First-principles data

Q: What does r2SCAN+rVV10 give for perovskite-phase CaTiO3 with 1 calcium substituted for titanium and 1 oxygen vacancy for every 8 formula units (space group P1, fully optimized lattice, most stable atomic arrangement found) (remark: not checked against measurements)?
A: The average Ca bond length is 2.414 Å, the minimum first-shell bond length R_min of Ca is 2.158 Å, the effective number of nearest neighbors around Ca is 6.8, the maximum atomic displacement of Ca relative to its ideal position is 0.41 Å, the average Ti bond length is 1.937 Å and the minimum first-shell bond length R_min of Ti is 1.740 Å.

Q: What does r2SCAN give for a gallium-on-nickel substitution (Ga_Ni) in CaF2-type nickel disilicide (remark: not checked against measurements)?
A: The trace of the relaxation volume tensor is 14.7 Å³, the strain derivative of the formation energy under tensile biaxial strain in the (001) plane is -91 meV/% and the strain coefficient of the formation energy for uniaxial stress along [100], tension positive is -27 meV/%.

Q: What does HSE06 give for an oxygen-on-fluorine substitution (O_F) in fluorite calcium difluoride (most stable geometry for each charge state) (remark: a doubtful state; the supercell may bias an open shell's anisotropy; not checked against measurements)?
A: The Fermi level above E_V at which the stable charge state changes between +1 and 0, for a hydrostatic volume change of -1.5% is 2.172 eV, the Fermi level above E_V at which the stable charge state changes between +1 and 0, for a hydrostatic volume change of +1.5% is 2.256 eV, the ε(+1/0) − E_VBM at -2% (001) biaxial strain, lowest-energy orientation is 2.095 eV, the ε(+1/0) − E_VBM at +2% (001) biaxial strain, lowest-energy orientation is 2.204 eV, the (+1/0) charge transition level above the VBM at -1% strain under uniaxial stress along [110], most favorable defect orientation is 2.198 eV and the (+1/0) charge transition level above the VBM at +1% strain under uniaxial stress along [110], most favorable defect orientation is 2.231 eV.

Q: What does r2SCAN+rVV10 give for one triplet O2 molecule in OSG (SiCOH) with two methyl groups per three Si atoms (modeled as Si27C18O45H54) (most stable site in a single supercell, center 2.67 Å from the nearest unperturbed host atom, shortest guest–host distance d(O–H) = 2.61 Å, static) (remark: the glass is a bond-switching model; the search can miss sites where the gas takes an electron or reacts)?
A: The highest harmonic eigenfrequency of the guest with the glass immobilised is 1630 cm-1, the 2nd largest harmonic wavenumber of the guest species with the host immobilized is 100 cm-1, the 3rd highest guest harmonic frequency in the frozen-host approximation is 90 cm-1, the ω_harm of the guest (4th highest mode, fixed host) is 80 cm-1, the ω_harm of the guest (5th highest mode, fixed host) is 60 cm-1 and the ω_harm of the guest (6th highest mode, fixed host) is 40 cm-1.

Task: estimate the PBEsol result for Y2Pd2In (space group P4/mbm) (r2SCAN structure).
Answer: mean Fermi velocity v_F 4.84 ×10⁵ m/s

Q: What does r2SCAN+rVV10 with spin–orbit coupling give for an adatom of Ru on free-standing monolayer 2H-MoS2 (remark: such values missed their lab check)?
A: The trap level E_t − E_v (0/1+) is 0.53 eV, the trap depth E_c − E_t (0/1+) is 1.20 eV, the (+1/0) charge transition level relative to the vacuum level is -5.60 eV, the trap level E_t − E_v (1-/0) is 1.59 eV, the trap depth E_c − E_t (1-/0) is 0.14 eV and the (0/-1) charge transition level relative to the vacuum level is -4.54 eV.

Q: What does ωB97X-D3(BJ) give for gaseous AsH2(tBu) (name: (tert-butyl)arsine)?
A: The E_ZPE is 3.767 eV.

Task: estimate the transition-state theory on ωB97M-V//r2SCAN+rVV10 with a CCSD(T) cluster correction result for the etch step (*O)3Si(OH) + HI(g) → (*O)3SiI + H2O(g) (HI replacing OH) on hydroxylated α-cristobalite SiO2(101) with 4.9 single silanols per nm² (in-plane supercell area: 1.63 nm2) (remark: r2SCAN+rVV10 missed its lab check on barriers).
Answer: common logarithm of the reaction frequency per free site in s⁻¹ at 25 °C, gas supplied at 1 Torr -15.4, common logarithm of the reaction frequency per free site in s⁻¹ at 250 °C, gas supplied at 1 Torr -8.0, common logarithm of the reaction frequency per free site in s⁻¹ at 600 °C, gas supplied at 1 Torr -3.9, log10 of the rate coefficient in s⁻¹ for crossing the activation barrier from the adsorbed state, 25 °C -7.7 and log10 of the rate coefficient in s⁻¹ for crossing the activation barrier from the adsorbed state, 250 °C 0.8

Q: What does LC-ωPBE give for an N dangling bond (backed by three Ga) near the interface of SiO2 on the polar faces of Al0.25Ga0.75N (0.9 Å into the Al0.25Ga0.75N from interface 2, the N face, (000-1), of Al0.25Ga0.75N against SiO2, total charge 0, reaction: N• + H2 → N-H + H) (remark: one path at one site in one model; a route with other bond changes is lower; a higher saddle may be missing; not checked against measurements)?
A: The ΔE‡ (forward) is 1.12 eV and the E_a,rev is 1.64 eV.

Q: What does LDA give for HfO2 in the polar orthorhombic Pca2_1 structure doped with Sn at 3.12% of cation sites and containing uncompensated O vacancies at 1.56% of O sites (unstressed, one Hf31SnO63 special quasi-random structure, single-domain, long axis labelled 1, positive 3 along the polarization relative to the fluorite parent phase) (remark: not checked against measurements)?
A: The elastic stiffness C44 is 91 GPa, the elastic stiffness C55 is 95 GPa and the elastic stiffness C66 is 132 GPa.

Task: estimate the LDA on r2SCAN geometries result for the intrinsic stacking fault (ISF) on (111) in indium monophosphide (space group F-43m) (stretched by 3% perpendicular to the plane, with the work term for that constant stress included).
Answer: electron potential-energy step across the fault, towards the cation face 0.011 eV

Task: estimate the scalar-relativistic PBE0 result for an isolated neutral S–V atom pair (lowest electronic state found, relative to the separated-atom limit) (remark: not checked against measurements).
Answer: pair potential V(r) at r = 0.5 Å 791.8 eV, pair potential V(r) at r = 0.6 Å 470.7 eV, pair potential V(r) at r = 0.7 Å 295.0 eV, pair potential V(r) at r = 0.8 Å 179.6 eV, pair potential V(r) at r = 0.9 Å 107.5 eV and pair potential V(r) at r = 1 Å 65.84 eV

Q: What does r2SCAN with semicore states give for an O atom (bonded to 1 In, 1 Ga and 1 Zn at 1.81 to 2.09 Å) in low-density amorphous structure of InGaZnO4 at 4.75 grams per cubic centimetre (pristine, quenched model 2) (remark: such values missed their lab check; a learned potential made the glass)?
A: The nuclear quadrupole coupling constant C_Q of ¹⁷O is 5.60 MHz.

Q: What does scalar-relativistic CCSD(T) give for an isolated neutral Rb–La atom pair (lowest electronic state obtained, classical binary collision, repulsive part of the potential only, energy in the centre-of-mass frame) (remark: not checked against measurements; a point of its curve is missing)?
A: The momentum-transfer cross section at 1000 eV is 1.89 Å² and the momentum-transfer cross section at 3000 eV is 0.996 Å².

Q: What does r2SCAN+rVV10 give for one HF molecule in amorphous hydrogenated carbon (a-C:H) containing 36 at.% hydrogen (C96H54 model) (most stable site in a single supercell, center 2.75 Å from the nearest unperturbed host atom, shortest guest–host distance d(H–C) = 2.04 Å, static) (remark: the glass is a bond-switching model)?
A: The q_Bader(molecule) is -0.08 e, the internuclear distance of the molecule's bond is 0.954 Å, the Δr_max of the host atoms is 0.02 Å and the host strain energy is 0.01 eV.

Task: estimate the PBEsol ΔSCF on r2SCAN+rVV10 geometries result for an Al atom (bonded to H and 2 C, and to 3 Si of the surface) of intact adsorbed AlHMe2 on clean Si(100)-p(2×2) with buckled dimers (surface concentration Γ = 0.85 nm⁻²) (remark: not checked against measurements; at best metastable, as a reacted form is lower; less sure, as electrons probably drifted into a level that the hole pulls down).
Answer: core-level Al 2p3/2 binding-energy shift (relative to Al bonded to H and 2 C in gaseous AlHMe2) -0.36 eV

Task: estimate the rev-vdW-DF2 result for a parallel bilayer of GaSe-type AlTe on InSe in AbbA CaaC stacking (site order bottom to top, uppercase = anion, coherently strained layers) (remark: not checked against measurements; sensitive to the choice of valence shells).
Answer: stacking energy relative to AbbA BccB 0.97 meV per unit cell and interlayer distance between facing atomic planes 3.222 Å

Task: estimate the LAK with a full core hole on r2SCAN geometries result for the mean spectrum of 32 random O atoms in amorphous In-Ga-Zn-O (In:Ga:Zn = 2:2:1) (no defects, spectrum broadened by 1 eV and calibrated in energy to the experimental ZnO peak) (remark: such values missed their lab check; a learned potential made the glass).
Answer: O K-edge XANES onset energy at σ = 0.25 Mb 531.73 eV, O K-edge XAS intensity-weighted average energy (IWAE, 528–548 eV) 538.41 eV and oxygen K-shell absorption peak energy E_p (only peak) 533.9 eV

Q: What does transition-state theory on CCSD(T)//PBE0-D3(BJ) give for the gas-phase reaction NiI2 + NH3 → NiI(NH2) + HI (remark: not checked against measurements; the saddle lies below the separated products; the program warned about an electronic state; the barrier from the reactants' complex may be much higher)?
A: The log10 of the pseudo-first-order rate constant in s⁻¹ at 100 Pa of co-reactant and 200 °C is -2.7, the log10 of the pseudo-first-order rate constant in s⁻¹ at 100 Pa of co-reactant and 300 °C is -1.4 and the log10 of the pseudo-first-order rate constant in s⁻¹ at 100 Pa of co-reactant and 400 °C is -0.4.

Q: What does RPBE//rev-vdW-DF2 give for atomic Co adsorbed on Co/Si-terminated CoSi(100) precovered with 8.5 SiCl per nm² (periodic surface cell of 1.17 square nanometres) (remark: the same calculation in rev-vdW-DF2 missed its lab check on clean surfaces; the layer rearranges into a higher form than its reference, and a lower one may exist; the search may have missed a lower arrangement of the layer)?
A: The formation energy with respect to Co(s) is -0.73 eV and the ΔE_ads relative to the clean surface (positive = weaker adsorption) is -1.68 eV.

Q: What does PBE0-D3(BJ) give for the gas-phase reaction Te(NEtMe)2 + H2O → Te(NEtMe)(OH) + HNEtMe?
A: The magnitude of the imaginary frequency at the transition state is 540 cm-1, the d(O-H) of the breaking bond in the transition state is 1.362 Å, the d(Te-N) of the breaking bond in the transition state is 2.184 Å, the interatomic distance between nitrogen and hydrogen in the transition state, for the bond that forms is 1.154 Å and the interatomic distance between tellurium and oxygen in the transition state, for the bond that forms is 2.408 Å.

Task: estimate the r2SCAN result for an O atom (bonded to 2 In, 1 Ga and 1 Zn; 3.99 Å from the defect) at an O vacancy (charge +2; the missing O was bonded to 1 In, 1 Ga and 2 Zn; nearest metals Zn at 2.4 Å, In at 2.4 Å, Zn at 2.6 Å, Ga at 2.8 Å and Ga at 3.6 Å) in amorphous In-Ga-Zn-O (In:Ga:Zn = 1:1:2) (remark: not checked against measurements; a learned potential made the glass; includes a lasting rearrangement of the glass; without the cell's charged background, about 0.2 eV higher per unit of positive charge; with the core hole its sign may differ).
Answer: initial-state O 1s binding energy relative to the average for oxygen in the defect-free film 0.17 eV and initial-state O 1s core-level shift (CLS) from the same atom's binding energy in the pristine structure -0.02 eV

Q: What does PBEsol on r2SCAN+rVV10 geometries give for a slab model of the orthorhombic Pca21 ZrO2 (011) surface (free-standing, 8 cation layers) (polar c axis, 1×2 supercell, 3 OH⁻ adsorbed on the positive surface and as many H⁺ on the negative surface per 76 Å² cell) (remark: not checked against measurements; includes the effect of the field from its faces' net charge; it may have no barrier to the lower form; rough, as the bare film leaves this phase; only metastable)?
A: The ΔE_rxn per pair of charges added to the faces (clean-slab reference, H2O consumed, exothermic if negative) is -1.028 eV.

Task: estimate the HSE06 on r2SCAN+rVV10 geometries result for wurtzite AlN with 8.33% Ca and 8.33% Hf on the cation sublattice ((0001) film, ε_xx = ε_yy = +1%, single SQS cell (Al40Ca4Hf4N48)) (remark: this method missed its lab check).
Answer: computed band gap (counting any defect levels) 3.71 eV